At the r²SCAN+rVV10 level, PbHgNpCl6 (space group P-31c) shows a volume of 35.1 Å³ per atom.
At the r²SCAN level, ordered Hf0.5Zr0.5AsS (space group Imm2) shows a volume of 19.1 Å³ per atom.